Simulation summary

Task: estimate the PBEsol result for WCo$_3$Al$_2$(101) surface in P4/mmm (film thickness 5.3 Å).
Answer: DOS near E$_F$ (about ±0.2 eV) 0.919 states/eV per atom

Q: What does rMS-RPBEl give for La2Al2Ge in Cmcm?
A: The DOS near E$_F$ (about ±0.2 eV) is 0.724 states/eV per atom.

Task: estimate the r²SCAN+rVV10 result for Ti$_3$Co$_2$(110) surface in P4/mmm (film thickness 8.3 Å) (remark: doubtful).
Answer: DOS near E$_F$ (about ±0.2 eV) 0.705 states/eV per atom, degree of spin polarisation around E$_F$ 17.45 % and maximum site-projected spin moment 1.345 μB

Task: estimate the LDA (VWN) result for the (001) surface of MgZrSb in I4/mmm (22.1 Å film).
Answer: DOS near E$_F$ (about ±0.2 eV) 0.501 states/eV per atom

Q: What does PBEsol give for Fe$_2$Pd$_6$Au(010) surface in Fmmm (film thickness 11.4 Å)?
A: The DOS near E$_F$ (about ±0.2 eV) is 0.817 states/eV per atom, the degree of spin polarisation around E$_F$ is -55.89 % and the maximum site-projected spin moment is 3.208 μB.

Q: What does LDA give for Nb$_2$RhS$_6$ in C2/m?
A: The DOS near E$_F$ (about ±0.2 eV) is 0.329 states/eV per atom.

Q: What does r²SCAN+SOC give for SrPt$_2$InSb(010) surface in P2$_1$/m (film thickness 4.5 Å)?
A: The DOS near E$_F$ (about ±0.2 eV) is 0.452 states/eV per atom.

Task: estimate the r2SCAN result for BaSrIn(110) surface in F-43m (film thickness 8.6 Å).
Answer: DOS near E$_F$ (about ±0.2 eV) 1.537 states/eV per atom

Task: estimate the HSE06 result for Pd$_2$Cu$_2$Sn(110) surface in C2/m (film thickness 10.1 Å) (remark: doubtful).
Answer: DOS near E$_F$ (about ±0.2 eV) 0.319 states/eV per atom

Task: estimate the r2SCAN result for Ag2Cu3 in I4/mmm.
Answer: DOS near E$_F$ (about ±0.2 eV) 0.284 states/eV per atom

Task: estimate the mBEEF result for TaIr(100) surface in Pmma (film thickness 13.7 Å).
Answer: DOS near E$_F$ (about ±0.2 eV) 0.578 states/eV per atom

Task: estimate the SG4 result for Nb$_5$Cu in P4/mmm.
Answer: DOS near E$_F$ (about ±0.2 eV) 1.022 states/eV per atom

Q: What does HSE12s give for a (10-10) film of Y3RhGa3Sn2 (about 12 Å thick (on the ordered crystal's own axes), with Ge for the outermost Sn)?
A: The DOS near E$_F$ (about ±0.2 eV) is 0.282 states/eV per atom.

Task: estimate the r²SCAN+rVV10 result for FeRhPdZn in F-43m.
Answer: DOS near E$_F$ (about ±0.2 eV) 0.614 states/eV per atom, average Fermi velocity 3.123 10⁵ m/s, degree of spin polarisation around E$_F$ -72.03 % and maximum site-projected spin moment 3.442 μB

Q: What does optB86b-vdW give for Cu$_3$Al in P6$_3$/mmc?
A: The DOS near E$_F$ (about ±0.2 eV) is 0.308 states/eV per atom.

Task: estimate the HSE06 result for MoNi$_2$(11-20) surface in P6/mmm (film thickness 10.1 Å).
Answer: DOS near E$_F$ (about ±0.2 eV) 0.808 states/eV per atom

Q: What does r2SCAN give for ScHfIrCo in F-43m?
A: The DOS near E$_F$ (about ±0.2 eV) is 0.314 states/eV per atom, the average Fermi velocity is 5.117 10⁵ m/s, the degree of spin polarisation around E$_F$ is 67.53 % and the maximum site-projected spin moment is 1.487 μB.

Task: estimate the r2SCAN result for Ca$_2$MgCu$_4$(101) surface in I4/mcm (film thickness 9.0 Å).
Answer: DOS near E$_F$ (about ±0.2 eV) 0.469 states/eV per atom

Q: What does LDA give for the (001) surface of Fe4Al3 in I4/mmm (9.8 Å film)?
A: The DOS near E$_F$ (about ±0.2 eV) is 0.565 states/eV per atom and the maximum site-projected spin moment is 2.358 μB.

Task: estimate the TM result for NbCoSi(001) surface in P4/nmm (film thickness 18.5 Å).
Answer: DOS near E$_F$ (about ±0.2 eV) 0.513 states/eV per atom

Task: estimate the HLE17 result for YScIr(10-10) surface in P-62m (film thickness 6.1 Å).
Answer: DOS near E$_F$ (about ±0.2 eV) 1.331 states/eV per atom

Task: estimate the HISS result for CaLa4Te5 in I4/mmm.
Answer: DOS near E$_F$ (about ±0.2 eV) 0.452 states/eV per atom

Q: What does BLYP give for Nb$_2$MnPd(110) surface in P4/mmm (film thickness 8.1 Å)?
A: The DOS near E$_F$ (about ±0.2 eV) is 0.852 states/eV per atom.

Task: estimate the HISS result for Ti$_5$WGe$_2$Si$_2$(010) surface in Cmmm (film thickness 8.7 Å).
Answer: DOS near E$_F$ (about ±0.2 eV) 0.425 states/eV per atom

Task: estimate the HSE06 result for a film, in (101) orientation, of YNi$_2$Cu$_4$ (slab thickness of about 8 Å, surface indexed in the ordered cell).
Answer: DOS near E$_F$ (about ±0.2 eV) 0.394 states/eV per atom

Task: estimate the LDA+U result for a sheet of MnSeF in P3m1 (3 layers).
Answer: DOS near E$_F$ (about ±0.2 eV) 0.394 states/eV per atom, degree of spin polarisation around E$_F$ 60.65 % and maximum site-projected spin moment 4.302 μB

Task: estimate the TASK result for YInSn(11-20) surface in P3m1 (film thickness 9.1 Å) (remark: doubtful).
Answer: DOS near E$_F$ (about ±0.2 eV) 0.164 states/eV per atom

Task: estimate the r²SCAN+D3(BJ) result for Ti$_3$CuZn$_2$(110) surface in P4/mmm (film thickness 3.9 Å).
Answer: DOS near E$_F$ (about ±0.2 eV) 1.865 states/eV per atom

Q: What does PBEsol give for TaCrB$_4$(11-20) surface in P6/mmm (film thickness 7.6 Å)?
A: The DOS near E$_F$ (about ±0.2 eV) is 0.501 states/eV per atom, the degree of spin polarisation around E$_F$ is 22.73 % and the maximum site-projected spin moment is 0.675 μB.

Q: What does r2SCAN give for Ti$_3$GaN in P4/mbm?
A: The DOS near E$_F$ (about ±0.2 eV) is 0.701 states/eV per atom.

Task: estimate the HSE06 result for ScNb$_2$Si$_2$ in P4/mbm.
Answer: DOS near E$_F$ (about ±0.2 eV) 0.281 states/eV per atom

Task: estimate the r²SCAN+SOC result for the (110) surface of V3W3N4 in P4mm (8.2 Å film).
Answer: DOS near E$_F$ (about ±0.2 eV) 0.640 states/eV per atom